RP-phase Ba4Ti3O10, strained film, (001) orientation, +2% biaxial strain, space group Fmm2, axes per the ideal Ruddlesden–Popper cell, a ≤ b
functional: DFT (LDA)
remark: not checked against measurements
avg. Ti polar shift ∥ a: 0.123 Å
mean Ti polar displacement along the b axis: 0.123 Å
mean Ti polar displacement along the c axis: 0.000 Å

normal spinel Al2MgO4, titanium dopant on a magnesium site
functional: DFT-HSE06
r_min(Ti–O), charge state q = +2: 1.81 Å
displacement of Ti from the lattice site in charge state +2: 0.00 Å
r_min(Ti–O), charge state q = +1: 1.92 Å
displacement of Ti from the lattice site in charge state +1: 0.00 Å
r_min(Ti–O), charge state q = 0: 2.02 Å
displacement of Ti from the lattice site in charge state 0: 0.00 Å

HI adsorbed on Ni/Si-terminated NiSi(111) precovered with 6.0 I per nm², 1.16 nm² cell
functional: rev-vdW-DF2
remark: an adsorbed state may be short-lived
iodine–hydrogen bond length in the adsorbate: 1.65 Å

quartz (O2Si) (space group P3_221), complex formed by an oxygen monovacancy and a carbon dopant on a silicon site, μ_tot(q = +1) = 1 μB, μ_tot(q = 0) = 0 μB, q = +1 in a metastable atomic configuration
functional: DFT-r2SCAN
remark: one charge is never the lowest (negative U); from an extrapolated curve; such values missed their lab check
Franck–Condon energy E_FC in final charge state +1, from the ground-state geometry of initial charge state 0: 2.99 eV

Si46N32C26H28 model of a-SiCN:H at 21 at% H, one Kr atom, at one cell's bottleneck, in a ring of 10 Si, 7 C and 3 N atoms, centred 1.73 Å from the nearest atom of the undisturbed glass, closest contact Kr to H 2.34 Å
functional: r2SCAN+rVV10
remark: the glass is a bond-switching model
length of the diffusive jump over the energy barrier: 4.8 Å
maximum net displacement of a glass atom in the jump over the barrier: 0.4 Å
single-hop migration barrier from the shallower site (coarser settings): 0.90 eV
E_m of that single hop from its lower-energy site (coarser settings): 1.05 eV

alpha-Al2O3 (space group R-3c), C on O's site, net spin 1 μB at charge +1 and 2 μB at charge 0
functional: HISS
remark: one charge is never the lowest (negative U); a lower electronic state was found; such values missed their lab check
vertical transition energy for radiative electron capture, initial charge state +1: 0.57 eV
vertical photoionization energy for electron emission from charge state 0: 8.10 eV
classical (Franck-Condon) emission energy for radiative hole capture at charge 0: 1.34 eV
vertical optical transition energy for hole ionization at q = +1: 8.87 eV

amorphous Ga-Zn-O with Ga:Zn = 1:5, O atom (bonded to 1 Ga and 3 Zn; 3.87 Å from the defect) at an O vacancy with one H 2.6 Å away (charge -1; as H on metal; the missing O was bonded to 1 Ga and 2 Zn; the metals nearest to the vacant site are Zn at 1.4 Å, Zn at 1.5 Å, Zn at 1.8 Å, Ga at 2.5 Å and Zn at 2.9 Å)
functional: DFT-r2SCAN
remark: such values missed their lab check; a learned potential made the glass; it may ionize in a larger cell; metals trap two of the electrons, and in HSE06 such forms are almost never as stable as charge +1
¹⁷O NMR quadrupolar coupling parameter C_Q: 2.97 MHz
asymmetry parameter of the nuclear quadrupole interaction: 0.35

TS1 (Ga(OH)2(H2O)-OGa(OH)2(H2O) + H2SO4, Ga–O cleavage, Ga2O3 cluster model, aq.), 3 further explicit waters, etchant at 1 mol/L, its parts already together, a path on which the metal first binds the new group; at this point: Ga-O forms
functional: B3LYP-D4/C-PCM
unsigned wavenumber of the imaginary mode: 35 cm-1

GaAs(110) (clean surface), C atom (bonded to 2 H, C and Ga; C-C 1.53 Å, C-Ga 2.06 Å) of intact adsorbed GaEt3, θ = 0.74 nm⁻²
functional: HSE06 ΔSCF on r2SCAN+rVV10 geometries
remark: not checked against measurements; at best metastable, as a reacted form is lower
C 1s XPS binding-energy shift relative to C bonded to 2 H, C and Ga in gas-phase TEG: -1.15 eV

Hf0.25Zr0.75O2 (polar orthorhombic Pca2₁) doped with Sr on 6.25% of the cation sublattice and charge-balanced by vacancies on 3.12% of O sites, zero external stress, random alloy modelled by one Zr23Hf7Sr2O62 SQS
functional: DFT-HSE06
remark: not checked against measurements
unit-cell edge length a: 5.287 Å
lattice parameter b: 5.060 Å
c-axis lattice parameter: 5.129 Å

amorphous-phase TiSi2O6, one triplet O2 molecule, at one cell's bottleneck, in a ring of 3 Ti, 4 Si and 7 O atoms, centred 1.98 Å from the nearest atom of the undisturbed glass, closest contact O to O 2.39 Å
functional: transition-state theory on r2SCAN+rVV10
remark: not checked against measurements; a learned potential made the glass; the search can miss sites where the gas takes an electron or reacts; uncertain by an order of magnitude or more; a real film may be far more permeable
log10 P at 25 °C for that cell (dilute-gas permeability P in mol/(m·s·Pa)): -24.8
log10 P at 200 °C for that cell (dilute-gas permeability P in mol/(m·s·Pa)): -21.2
log10 P at 400 °C for that cell (dilute-gas permeability P in mol/(m·s·Pa)): -19.3
log10 P at 900 °C for that cell (dilute-gas permeability P in mol/(m·s·Pa)): -17.3

gaseous Mo(NH2)Cl3
functional: PBE0-D3(BJ)//ωB97X-D3(BJ)
remark: the singlet is spin-contaminated, so the true gap may be twice this
S–T gap (E_singlet − E_triplet): 29.1 kJ mol⁻¹

amorphous In-Zn-O with In:Zn = 1:3, O atom (of a hydroxyl; neighbours Zn at 2.06 Å (which has 4 O), In at 2.16 Å (5 O), In at 2.30 Å (6 O); H at 1.019 Å; 1.02 Å from the defect) at interstitial H (charge +1; as a hydroxyl; nearest metals Zn at 2.3 Å, Zn at 2.4 Å, In at 2.6 Å, In at 2.8 Å and In at 2.9 Å), spectral broadening 1 eV, measured ZnO peak used as the energy calibration standard
functional: r2SCAN with half a core hole
remark: such values missed their lab check; a learned potential made the glass
oxygen K-edge XAS onset (0.25 Mb cross-section threshold): 533.10 eV
centroid energy of the O K-edge absorption spectrum between 528 and 548 eV: 539.90 eV
O K-edge NEXAFS peak position (1st of 2): 536.0 eV
photon energy of O K-edge absorption peak 2 of 2: 541.0 eV

wurtzite AlN with Mg on 37.5% of the cation sites and W on 12.5% of the cation sites, stress-free, one quasi-random Al24Mg18W6N48 cell
functional: r2SCAN+rVV10
average Bader charge of Mg: 1.70 e

thermal ALD of ZrAl3 on Al-terminated D023-ZrAl3(110) from ZrF4, then Al(CH3CH(CH2)CH3)3, doses: 10 Pa for 2 s then 100 Pa for 10 s, with 5 s purges
functional: a mean-field microkinetic model on r2SCAN+rVV10//rev-vdW-DF2 (worse than guessing on published processes)
remark: this model missed its lab check; no growth of ZrAl3; that may be false, as this functional puts deposition too far uphill; the co-reactant alone keeps depositing its own metal
net Al atom uptake per ALD cycle at 100 °C: -0.013 atoms/nm²
net Zr atom uptake per ALD cycle at 100 °C: 0.00 atoms/nm²

reactant complex (RC) of the oxidative addition Ru(CO)3(g) + HBr(g) → RuHBr(CO)3(g), in the singlet electronic state
functional: ωB97M-V//ωB97X-D3(BJ)
remark: not checked against measurements
enthalpy minus the summed enthalpies of the isolated reactants, all at 298 K: -72.2 kJ mol⁻¹